Calculated properties

1. ZnHg3MgTe5 (R3m), [11-20] axis strained uniaxially by -2.4%: MACE-MPA-0 (machine-learned potential) (remark: without LO-TO splitting) highest zone-center phonon 247 cm-1
2. SrRaBr4 (R-3m), +3% equibiaxial strain in (0001): PBEsol (remark: without LO-TO splitting) highest zone-center phonon 127 cm-1
3. Ga6P2As3Sb (Pmm2): PBEsol (remark: without LO-TO splitting) highest zone-center phonon 360 cm-1
4. Zr5Ru3 (P4/mmm), -2.25% uniaxial strain along [110], other dimensions held: HSE06 (remark: without LO-TO splitting) highest zone-center phonon 268 cm-1